Simulation summary

1. AgCuNp2O8 (P-1): r²SCAN net magnetization 0.0 Bohr magnetons per atom
2. VSb(PO4)2 (P2_1/m, no. 11): r2SCAN+U largest on-site spin moment (sphere-integrated) 1.55 Bohr magnetons